First-principles data

According to r2SCAN+rVV10, the reaction Si-H + H2 → Si-H + H2 of one molecule with one Si-H bond in hydrogenated a-SiCN containing 39 atom % H (Si36N22C28H54 supercell) (at one 1.49 Å bond picked for a low transition state, with the attacked Si bonded to 1 H, 2 N and 1 C, and the leaving H to 1 Si, in the product) (remark: the glass is a bond-switching model) has a net atomic charge on the attacked Si (Bader) of 2.89 e and a net atomic charge of the molecule's attacking H from Bader analysis of -0.69 e.

According to rev-vdW-DF2, the reaction HI* → H* + I* on Al-terminated θ-CuAl2(001) precovered with 13.7 O per nm² (1.46 nm² cell) (remark: this method missed its lab check on clean surfaces' barriers; the surface itself rearranges; the layer rearranges into a lower form than its reference; an adsorbed state may be short-lived; the layer has a lower arrangement that the search missed; the barrier may be far too high, as the path may not begin at the reactant's lowest pose; the saddle has no imaginary mode on a rigid slab; counts from the reactant's rearranged layer; the top may be too high, as its layer is in a higher form than the reactant's; may include a further rebuilding of the surface; the saddle is mainly another motion than the bond's breaking) has a forward barrier Ea,fwd, referenced to the adsorbed reactant of 0.96 eV.